First-principles data

According to r2SCAN+U and HSE06, β-NaTiP₂O₇ has an ε_∞ of 2.75, an ionic dielectric constant of 5.95, an index of refraction of 1.66, a birefringence δ of 0.036, a reflectance R (hν < E_g) of 0.061 and an α_e of 11.7 Å³ per formula unit.
At the r2SCAN+rVV10 and r2SCAN level, HgCd₂Te₃ (Cc) (remark: signs depend on the cell's orientation) shows a piezoelectric stress constant (e31) of 0.05 C/m2, a piezoelectric stress constant (e32) of 0.05 C/m2, a piezoelectric stress constant (e33) of -0.11 C/m2 and a piezoelectric stress constant (e35) of 0.00 C/m2.